Simulation summary

formula & symmetry & case & functional & softest optical mode frequency at q = 0 (negative if unstable) [cm⁻¹] \\
\hline
CdSiPBi & I2$_1$2$_1$2$_1$, No. 24 & uniaxial [010] strain of +2.4% & LDA & 32.59 \\
L12 TiCo$_3$ & Pm-3m, No. 221 & (111) plane strained biaxially by -1.2% & MACE-MPA-0 (machine-learned potential) & 156.5 \\